First-principles data

Within PBEsol, alpha-gadolinium(III) sulfide is found to have a maximum local spin moment of 6.926 μ_B.
Within r²SCAN+D3(BJ), a 2D sheet of Ga8Te3Se5 (space group Cm) (2-layer stack) is found to have a mean nearest-neighbour distance of 2.481 Å, a thickness d from the bottommost to the topmost atom of 13.16 Å and a mean interlayer distance of 8.221 Å.
The (110) surface plane of BaZn2 (space group Imma) (8.4 Å slab) was studied in r2SCAN (remark: doubtful: it includes the strain energy of another functional's geometry), where its surface energy equals 0.64 J m-2.
Within PBEsol, a substitutional Cu impurity at the Bi site (7-fold site) in triclinic bismuth orthoniobate (substituted fraction x = 1/4) is found to have a ΔE_sub of 3.04 eV.
SrCaMgAsSb (space group Cmc21) was studied in PBEsol (remark: without LO-TO splitting), where its highest phonon wavenumber at q = 0 (without LO–TO splitting) equals 270 cm⁻¹.
A 2D sheet of VOBr2 (vanadium(IV) oxybromide) (space group Immm) (2-layer stack) was studied in r²SCAN+rVV10, where its EA equals 6.43 eV.
Within LDA, a substitutional Ce impurity at the W site in 2H-tungsten(IV) telluride (space group P63/mmc) (substituted fraction x = 1/8) (remark: doubtful: it includes the strain energy of another functional's geometry) is found to have a ΔE_sub of -0.33 eV.
Sc3HfAl8 (space group R3m) was studied in r2SCAN, where its lattice parameter along the a axis equals 5.317 Å and its lattice parameter c equals 26.05 Å.
A substitutional As impurity at the Ta site (site 2 of 2) in 6R-tantalum disulphide (substituted fraction x = 1/8) was studied in r²SCAN+D3(BJ), where its ΔE_sub equals 4.39 eV.
Within PBEsol, MgHgZnCdS4 (space group Cm) is found to have an aggregate compressional wave velocity VP of 4.330 km/s, a speed of sound (shear waves, polycrystal) of 2.046 km/s and a θD from elastic constants of 241.6 K.
The (11-20) surface plane of GaAlAs2 (space group P-3m1) (5.6 Å slab) was studied in SCAN+rVV10 (remark: doubtful: the cell's symmetry or starting geometry may have kept it from a lower structure), where its N(E) within ~0.2 eV of EF equals 0.458 states/eV per atom.
The (10-10) surface plane of Ti2Al (space group P63/mmc) (3.9 Å slab) was studied in HSE12s (remark: doubtful: it includes the strain energy of another functional's geometry), where its surface energy equals 2.49 J m-2.
Within HSE12s, LiBa4B3N6 (space group Im-3m) is found to have a calculated VBM–CBM gap of 3.29 eV.
Within r²SCAN+SOC, the (010) surface plane of Pt4Pd3 (space group Immm) (5.9 Å slab) is found to have an E_vac − EF of 5.41 eV.
Within MACE-MPA-0 (machine-learned potential), the (101) surface plane of La2Hf2O5Se2 (space group I4/mmm) (4.0 Å slab) is found to have a surface energy of 0.79 J m-2.
Within HSE12s, Ge substituting for P in AgZrPO5 (space group C2/c) (1 in 4) is found to have a calculated largest energy gap near the Fermi level of 2.932 eV, a calculated E_LUMO − E_HOMO of 1.797 eV, a net spin magnetic moment per cell of 1 μ_B and a maximum local spin moment of 0.445 μ_B.
Ru5Ni3Ir3Co (space group Imm2) was studied in vdW-DF2 (remark: doubtful: it includes the strain energy of another functional's geometry), where its E_f equals 0.16 eV atom⁻¹.
LiCN4H2O (space group P-1) was studied in HSE06+D3, where its calculated VBM–CBM gap equals 5.63 eV.
Within r²SCAN+SOC, the (010) surface of Pd4BiAs3 (space group Imm2) (12.0 Å film) is found to have a N(E) within ~0.2 eV of EF of 0.516 states/eV per atom.
I substituting for Se (site 2 of 3) in Hg6SSe5 (space group C2) (1 in 15) was studied in rVV10, where its ΔE_sub equals 0.15 eV.
A neutral Co vacancy in Zr4CoGa (space group P4/mcc) (supercell size: 24 atoms, reference: pure elements) was studied in HSE06 (remark: doubtful: it includes the strain energy of another functional's geometry), where its formation energy E_f equals 1.53 eV.
The (110) surface plane of C1b MnRhSb (4.2 Å slab) was studied in PBEsol, where its magnetic moment equals 1.31 μ_B/atom.
Te substituting for As (site 5 of 7) in InGa6As7 (space group Cm) (1 in 21) was studied in LDA (remark: doubtful: it includes the strain energy of another functional's geometry), where its ΔE_sub equals 0.59 eV.
A neutral Se vacancy in CuGaSnSe4 (space group I-4) (35-atom cell, from the pure elements) was studied in PET-OMAD-S (machine-learned potential), where its formation energy E_f equals 1.63 eV.
Within PBEsol, the (11-20) surface plane of Sc2SbSe (space group P-6m2) (5.9 Å slab) is found to have a surface energy of 1.11 J m-2.
Al substituting for Ni (next to 9 Ni and 3 Pd) in Pt2PdNi4 (space group R3m) (25% Al) was studied in r²SCAN+rVV10, where its N(E) within ~0.4 eV of EF equals 0.742 states/eV per atom, its spin polarization ratio near the Fermi energy equals -38.09 %, its net spin magnetic moment per cell equals 2.77 μ_B and its maximum local spin moment equals 1.027 μ_B.
Within TM, CdHg5Te6 (space group P3m1) is found to have a calculated E_LUMO − E_HOMO of 0.000 eV.
Within r²SCAN+rVV10, a substitutional Rh impurity at the Si site in beta-YDS (space group C2/m) (substituted fraction x = 1/6) is found to have a net spin magnetic moment per cell of 1 μ_B and a maximum local spin moment of 0.498 μ_B.
A substitutional Ga impurity at the Si site in BaCa2MgSi2O8 (space group P-3) (substituted fraction x = 1/6) was studied in r2SCAN, where its ΔE_sub equals 6.36 eV.
The (110) surface of Sr2GeN2 (space group Cmce) (9.7 Å film) was studied in PBEsol, where its surface energy equals 0.82 J m-2.
InAlSe2 (space group C2/c) was studied in r2SCAN, where its calculated VBM–CBM gap equals 0.62 eV.
Ag4Hg2Ge2TeS3Se4 (space group P1) was studied in PET-OMat-S+D3(BJ) (machine-learned potential), where its E_f equals -0.17 eV atom⁻¹.